{"formula": "tetragonal Hg1 S2 Te1 Zn2", "sg": "I-4m2, no. 119", "xc": "PET-OMat-S (machine-learned potential)", "energy of formation [eV/atom]": -0.44}
{"formula": "SbAs3Se2Te4", "sg": "Pm", "xc": "r²SCAN+D3(BJ)", "energy of formation [eV/atom]": -0.08}
{"formula": "rhombohedral Al3 In1 N1 Sb3", "sg": "R3m, no. 160", "xc": "LAK", "remark": "doubtful: it includes the strain energy of another functional's geometry", "energy of formation [eV/atom]": -0.11}
{"formula": "Pb2ZnF6", "sg": "I4/mmm", "xc": "r²SCAN", "energy of formation [eV/atom]": -2.58}
{"formula": "cubic Pd3 Sb1", "sg": "Pm-3m, no. 221", "xc": "revTPSS", "energy of formation [eV/atom]": -0.43}
{"formula": "monoclinic O14 Sc3 Ta2 Y3", "sg": "C2, no. 5", "xc": "LDA", "remark": "doubtful: it includes the strain energy of another functional's geometry", "energy of formation [eV/atom]": -3.71}
{"formula": "orthorhombic Cu1 Pt1", "sg": "Pmmn, no. 59", "xc": "RPA@r²SCAN", "energy of formation [eV/atom]": -0.12}
{"formula": "C18H12P4", "sg": "P-1", "xc": "r²SCAN+D3(BJ)", "energy of formation [eV/atom]": 0.17}
{"formula": "orthorhombic As2 Fe1 Pd1 Sr1", "sg": "F222, no. 22", "xc": "r²SCAN", "remark": "doubtful: it includes the strain energy of another functional's geometry", "energy of formation [eV/atom]": -0.71}
{"formula": "monoclinic Al2 B1 In1 N4", "sg": "Cm, no. 8", "xc": "MACE-MPA-0 (machine-learned potential)", "energy of formation [eV/atom]": -0.67}
{"formula": "tetragonal Al1 Nb1 Zn2", "sg": "P4/mmm, no. 123", "xc": "RPA@r²SCAN", "remark": "doubtful: it includes the strain energy of another functional's geometry", "energy of formation [eV/atom]": -0.30}
{"formula": "AuAl", "sg": "P21/m", "xc": "LDA", "remark": "doubtful: it includes the strain energy of another functional's geometry", "energy of formation [eV/atom]": -0.45, "experiment": "AuAl (phase not stated): formation enthalpy -18.5 kcal/mol, or -0.401 eV/atom (298 K)"}